[r2SCAN] Rh4 Sr1 Ti6 in P4/nmm: magnetic moment per atom = 0.00 Bohr magnetons per atom
[r2SCAN] LuFeB4 in Pbam (remark: the magnetic order is undecided): magnetic moment per atom = 0.00 Bohr magnetons per atom
[PBE] In1 La5 N4 in Cmmm: magnetic moment per atom = 0.00 Bohr magnetons per atom
[r2SCAN] Th3P4-type Th₃As₄: magnetic moment per atom = 0.00 Bohr magnetons per atom
[r2SCAN] NaZr2Cd2C in P-3m1: magnetic moment per atom = 0.00 Bohr magnetons per atom
[r2SCAN+rVV10] Br1 Nb1 O2 in Pmn2₁: magnetic moment per atom = 0.00 Bohr magnetons per atom
[r2SCAN+rVV10] Na1 Nb1 Te2 in P6₃/mmc: magnetic moment per atom = 0.00 Bohr magnetons per atom
[r2SCAN] Nd2 O2 Te1 in I4/mmm (remark: 4f moments left out): magnetic moment per atom = 0.00 Bohr magnetons per atom
[r2SCAN] P4 Th1 Y3 in Cmmm: magnetic moment per atom = 0.00 Bohr magnetons per atom
[r2SCAN+rVV10] Pb1 Sn1 Te2 in P4/nmm: magnetic moment per atom = 0.00 Bohr magnetons per atom
[r2SCAN+rVV10] Lu1 Sb1 Th1 in I4/mmm (remark: the magnetic order is undecided): magnetic moment per atom = 0.00 Bohr magnetons per atom
[r2SCAN] CuNbF6 in P-31c: magnetic moment per atom = 0.00 Bohr magnetons per atom
[r2SCAN+rVV10] B2 Co2 Y1 in I4/mmm: magnetic moment per atom = 0.00 Bohr magnetons per atom
[r2SCAN] Cl4 Ga1 Li1 in P2₁/c: magnetic moment per atom = 0.00 Bohr magnetons per atom
[r2SCAN] Na3 O4 V1 in P4̄3n: magnetic moment per atom = 0.00 Bohr magnetons per atom
[r2SCAN] Cr1 S8 Ti6 in Pm (remark: the magnetic order is undecided): magnetic moment per atom = 0.02 Bohr magnetons per atom
[r2SCAN] Na1 Pa9 in C2/m: magnetic moment per atom = 0.00 Bohr magnetons per atom
[r2SCAN+rVV10] Cl2 Cu1 Rb1 in R3̄m: magnetic moment per atom = 0.00 Bohr magnetons per atom
[PBE] Ag1 Sn1 Sr1 in Pnma: magnetic moment per atom = 0.00 Bohr magnetons per atom
[r2SCAN] Al4 C5 Y3 in P3m1 (remark: the magnetic order is undecided): magnetic moment per atom = 0.08 Bohr magnetons per atom
[r2SCAN+rVV10] NaLaTiO4 in P4/nmm: magnetic moment per atom = 0.00 Bohr magnetons per atom
[r2SCAN] Zn3S2Cl2 in Pm: magnetic moment per atom = 0.00 Bohr magnetons per atom
[r2SCAN] Er1 Ga4 Rh2 Th1 in Amm2 (remark: 4f moments left out): magnetic moment per atom = 0.00 Bohr magnetons per atom
[PBE] Ce1 Rh1 in Cmcm: magnetic moment per atom = 0.00 Bohr magnetons per atom
[r2SCAN] Ge3 Nd2 Ni1 in Imm2 (remark: 4f moments left out): magnetic moment per atom = 0.00 Bohr magnetons per atom
[HSE06+D3] Cl2 Hf1 in R3̄m: magnetic moment per atom = 0.00 Bohr magnetons per atom
[r2SCAN+rVV10] LaEuSb in I4/mmm: magnetic moment per atom = 2.87 Bohr magnetons per atom
[r2SCAN] As3 Si5 Ta4 in P4mm: magnetic moment per atom = 0.00 Bohr magnetons per atom
[r2SCAN] CaAcSi in P63/mmc: magnetic moment per atom = 0.00 Bohr magnetons per atom
[r2SCAN] C1 O5 Sr3 in I4/mcm: magnetic moment per atom = 0.00 Bohr magnetons per atom
[r2SCAN] Pt1 Re1 Rh2 in P4mm (remark: the magnetic order is undecided): magnetic moment per atom = 0.08 Bohr magnetons per atom
[HSE06+D3] Al2 Cu1 Te4 Tl1 in Amm2: magnetic moment per atom = 0.00 Bohr magnetons per atom